Simulation summary

Si(110), with one H on each top Si atom, band of the symmetric Si-C stretch of CH3 bonded to Si (one mode per cell) at the reacting site after the step Si-H* + SiMe3(NMe2) → Si-SiMe3* + HNMe2, 1.3 nm² cell by DFT (PBEsol) (remark: the product may have lower forms) → harmonic vibrational frequency 621 cm^-1
alpha-quartz SiO2 [P3221], P_Si–B_Si, charge +1, C1 symmetry, local vibrational mode: the 2nd highest of 2, in a phonon gap by PBEsol at r2SCAN's lattice (remark: its lab check passed, but had no case like this) → harmonic frequency 989 cm^-1